Simulation summary

Formula; Case; Functional; Remark; Net spin moment (charge +2) [μB]
rhombohedral perovskite lanthanum aluminium oxide; aluminum vacancy next to an interstitial hydrogen atom; hybrid DFT (HSE06); "the host may rearrange around v_Al–H_i(+2); a level of v_Al–H_i may be missing"; 2